Computed values

Within r2SCAN, YGeS (space group I4/mmm) is found to have a spectral extent of optical hyperbolicity of 0.82 eV and a mean interband ε″ (800–2500 nm) of 7.6.